Calculated properties

| Formula | Space group | Theory | Formation energy [eV/atom] |
|---|---|---|---|
| Mg2MnPuO6 | R3 | r2SCAN+U | -2.74 |
| monoclinic PbV(PO4)2 | C2/m | r2SCAN+U | -2.39 |
| monoclinic cesium thallium vanadium oxide CsTlV2O6 | C2/c | r²SCAN | -2.33 |
| Pt3In7 | Im-3m | r²SCAN | -0.54 |
| trigonal rubidium tin vanadium bromide RbSnVBr6 | P312 | r2SCAN+U+rVV10 | -1.17 |
| orthorhombic La-Ru-Au compound La6RuAu5 | Immm | r²SCAN | -0.72 |
| MgAg4As2 | R-3m | r²SCAN | -0.06 |
| tetragonal scandium copper germanide ScCu2Ge2 | I4/mmm | r²SCAN | -0.41 |